DFT results

DFT (PBEsol) run on Sr2Ir2Sn (C2/c), (010) surface, 9.1 Å film finished: γ_surf = 1.08 J m-2
HSE06 hybrid DFT run on Pt4S3Se5, N substituting for Se (site 4 of 5) in a sheet, 20% N finished: computed largest gap near EF = 0.905 eV, computed E_LUMO − E_HOMO = 0.000 eV
HSE06 hybrid DFT run on AgTi2Zr3 (P4/mmm) finished: computed electronic band gap = 0.00 eV
HSE06 hybrid DFT run on SrNbO3 (R-3c), neutral Sr vacancy, 40-atom cell (remark: doubtful) finished: mean density of states in a window of roughly ±0.4 eV centred on EF = 0.205 states/eV per atom